Task: estimate the optB88-vdW//rev-vdW-DF2 result for (CH₃)₃CN_ads → CH₃C(CH₃)CH₃_ads + N_ads on silicon-terminated tetragonal WSi₂(112) (remark: not checked against measurements).
Answer: reaction energy with each species adsorbed separately -0.72 eV

Q: What does HSE06+D3(BJ)//r²SCAN+rVV10 give for the Co_n cluster (n = 2) adsorbed on a 1T-phase SnS₂ monolayer (lowest form found, including any reaction with the surface) (remark: the same calculation in r2SCAN+rVV10 missed its lab check; it reacts with the surface, and a lower structure may well be missing)?
A: The average adatom–adatom binding energy per atom of the cluster, isolated-adatom reference (positive = attractive) is 0.10 eV and the per-atom atomization energy of the supported cluster, to free atoms and the bare surface is 3.09 eV.

Task: estimate the ωB97M-V//ωB97X-D3(BJ) result for gaseous CClI2 (name: chlorodiiodomethyl radical).
Answer: carbon 2p content of the orbital containing the added electron in the relaxed negative ion 36 %, iodine 5p content of the orbital containing the added electron in the relaxed negative ion 32 %, carbon 2s content of the orbital containing the added electron in the relaxed negative ion 18 %, chlorine 3p content of the orbital containing the added electron in the relaxed negative ion 11 % and RMS radius of the excess-electron orbital in the relaxed anion 2.1 Å

Task: estimate the LAK ΔSCF on r²SCAN geometries result for an O atom (of a hydroxyl; neighbours Zn at 2.00 Å (which has 5 O), Zn at 2.00 Å (4 O), Zn at 2.02 Å (4 O); H at 1.022 Å; 1.02 Å from the defect) at interstitial H (charge +1; as a hydroxyl; nearest metals Zn at 2.4 Å, Zn at 2.4 Å, Zn at 2.4 Å, Zn at 2.5 Å and Zn at 2.5 Å) in amorphous indium-zinc oxide (1:5 In:Zn) (remark: a learned potential made the glass; without the cell's charged background, about 0.2 eV higher per unit of positive charge).
Answer: O 1s core-level shift (CLS) from the mean O binding energy in the pristine film 1.50 eV

Q: What does ωB97M-V//ωB97X-D3(BJ) give for the W(OH)₃⁺ + OH dissociation channel of isolated W(OH)₄⁺ (remark: not checked against measurements)?
A: The dissociation energy at 0 K is 4.00 eV.

Task: estimate the scalar-relativistic MP2 result for the oxygen–tantalum neutral-atom pair in isolation (lowest electronic state found, relative to the separate atoms) (remark: not checked against measurements).
Answer: interatomic potential at 0.2 Å 9166.0 eV, interatomic potential at 0.25 Å 5599.0 eV, interatomic potential at 0.3 Å 3632.9 eV, interatomic potential at 0.35 Å 2422.0 eV, interatomic potential at 0.4 Å 1660.9 eV and interatomic potential at 0.45 Å 1174.2 eV

Q: What does RPBE//rev-vdW-DF2 give for the reaction Ta((CH3)3CN)(N(CH3)2)3(g) + 6 Al(C2H5)3(g) → Al3Ta(s) + 3 Al(N(CH3)2)(C2H5)2(g) + (CH3)3CNH2(g) + 12 C2H4(g) + 5 H2(g) (remark: this method missed its lab check, putting depositions too far uphill)?
A: The ΔE_rxn (electronic) is 7.50 eV, the ΔG at 200 °C with each gas at 1 bar is -2.47 eV, the ΔG at 300 °C with each gas at 1 bar is -4.25 eV and the ΔG at 400 °C with each gas at 1 bar is -6.01 eV.

Q: What does r2SCAN give for S trapped at a vacancy of Ti in TiAl (space group P4/mmm) (S next to 4 Ti and 8 Al) (remark: run without spin, though r2SCAN would give the crystal moments)?
A: The shortest S-Ti interatomic distance is 2.49 Å, the shortest S-Al interatomic distance is 2.94 Å and the off-center displacement of S from the vacancy at the nearest ideal Ti site is 0.00 Å.